crystal  symmetry  case  method  remark  result
wurtzite-derived Mg2PN3  -  In_P defect, 1 in every 8 substituted  PBEsol+D3(BJ)  doubtful: it includes the strain energy of another functional's geometry  energy of substitution 7.8 eV
hexagonal tungsten disilicide  #180  Ge_Si defect, 1 in every 18 substituted  r²SCAN+D3(BJ)-ATM  -  theoretical E_LUMO − E_HOMO 0.102 eV